First-principles data

r²SCAN run on (10-10)-oriented Mg3Y3PtPd2 surface [P-62m], 12.6 Å thick layer finished: work function = 3.10 eV
DFT-LDA run on Ti6ZnTe2 [P-62m], neutral titanium vacancy (V_Ti) (11-fold site), calculated in a cell of 27 atoms finished: density of states within about 0.4 eV of the Fermi level = 0.840 states/eV per atom
r²SCAN run on (11-20)-oriented ordered Cd0.6Zn0.4Se0.2Te0.8 surface [R3m], 8.8 Å thick layer finished: ionization potential = 5.59 eV
r²SCAN run on (11-20)-oriented Ga3NPSb surface [P3m1], 5.6 Å thick layer finished: electron affinity = 4.38 eV